[RPBE on rescaled r²SCAN geometries] Ru (space group P6_3/mmc), interstitial O paired with W substituting for Ru, 96-atom host supercell (remark: not checked against measurements; the interaction reaches far, so further shells and periodic images may matter): E_b of the most stable configuration found (E_b > 0 for attraction) = 0.357 eV
[RPBE on rescaled r²SCAN geometries] Mo (space group Im-3m), pair of substitutional Cu and P atoms on the Mo sublattice, 108-site supercell, pair separation 4.45 Å, lattice-site separation 4.46 Å, 2 common host neighbors (remark: the same calculation in r2SCAN missed its lab check on indium's pairs in Cu and Ag; may not be converged with the k-mesh): binding energy (positive for attraction) = 0.005 eV